DFT results

formula	space group	system	theory	remark	result
CuRhPt2Al4	P4mm	-	r²SCAN	-	energy of formation -0.84 eV per atom
Zn4AsPN6	Cm	+2% biaxial strain in the (010) plane, other dimensions held	TPSS	-	calculated smallest direct gap 2.144 eV
AlSiCN	P3m1	-1.6% uniaxial strain along [11-20]	DD-r2SCANH	-	calculated band gap 4.77 eV
trigonal MgYIr2Ge2	No. 164	-	HSE	-	density of states within about 0.2 eV of the Fermi level 0.332 states/eV per atom; shear modulus (Hill average) 60.86 GPa; Young's modulus (Hill average) 157.3 GPa; elastic constant C11 256.7 GPa; elastic constant C12 106.3 GPa; elastic constant C13 66.08 GPa
tetragonal CdTi2Mo	No. 123	-	HSE	-	density of states within about 0.2 eV of the Fermi level 0.591 states/eV per atom; mean Fermi velocity 3.639 10⁵ m/s
Al3PAsSb	Cm	-	GGA-PBEsol	-	lowest optical phonon at the zone centre (negative if imaginary) 46.04 cm⁻¹
orthorhombic Ca3CdO4	No. 47	-	r2SCAN+D3(BJ)-ATM	-	lowest optical phonon at the zone centre (negative if imaginary) 112.8 cm⁻¹; mean electronic relative permittivity 3.925; long-wavelength refractive index (mean over directions) 1.981
Co7Al	Fm-3m	+1.5% uniaxial strain along [001]	r²SCAN	-	density of states within about 0.2 eV of the Fermi level 0.662 states/eV per atom; spin polarisation near the Fermi level -62.89 %; largest spin moment on one atom 1.920 μB; energy relative to the unstrained cell 0.376 meV/atom; uniaxial stress, positive in tension 0.951 GPa
trigonal Ta2WSiC4	No. 156	biaxially strained by -1.6% in the (0001) plane	r²SCAN	-	density of states within about 0.2 eV of the Fermi level 0.449 states/eV per atom; energy relative to the unstrained cell 7.215 meV/atom; mean in-plane stress, positive in tension -5.905 GPa
trigonal GeSn2S5Se	No. 156	-	HSE06+D3(BJ)	-	mean electron mass 0.41 electron masses
trigonal HgBiP	No. 156	-	HSE	-	calculated band gap 0.00 eV
tetragonal SrFeCoSi2	No. 119	-	PET-OMat-S (machine-learned potential)	-	volume 16.9 Å³ per atom
tetragonal Tl2PBi	No. 122	-	GGA-PBEsol	-	energy of formation 0.25 eV per atom
Pb4S3Se	Pmmm	-	r²SCAN	-	energy of formation -0.68 eV per atom
LaNiCuGa	R3m	+3% uniaxial strain along [1-100]	HSE	-	density of states within about 0.2 eV of the Fermi level 0.605 states/eV per atom; mean Fermi velocity 4.515 10⁵ m/s; energy relative to the unstrained cell 4.053 meV/atom; uniaxial stress, positive in tension 2.435 GPa
orthorhombic Sc3Pt2Al	No. 71	biaxially strained by -1% in the (001) plane	GGA-PBEsol	-	lowest optical phonon at the zone centre (negative if imaginary) 59.75 cm⁻¹
tetragonal Fe2RuIn3	No. 123	-	HSEsol	doubtful: the cell isn't fully relaxed	density of states within about 0.2 eV of the Fermi level 0.338 states/eV per atom; spin polarisation near the Fermi level -41.18 %; largest spin moment on one atom 3.008 μB
hexagonal Sc3PtRh2Ga3	No. 189	-	LDA (VWN)	-	density of states within about 0.2 eV of the Fermi level 0.696 states/eV per atom
Y3Zn2Ga	P4/mmm	-	DFT-LDA	-	volume 21.1 Å³ per atom
tetragonal Ti2PtAg	No. 123	-	r²SCAN	-	volume 15.9 Å³ per atom
TiPdCoGa	F-43m	-	GGA-PBEsol	without LO-TO splitting	top optical phonon 234 cm⁻¹
orthorhombic Ti3NbIr2	No. 65	-	N12	-	energy of formation -0.65 eV per atom
tetragonal CuIn2	No. 129	-	HSE	doubtful	density of states within about 0.2 eV of the Fermi level 0.307 states/eV per atom
TlInF2	Imma	-	r2SCAN+rVV10	-	highest zone-centre vibration of the computed cell 285.2 cm⁻¹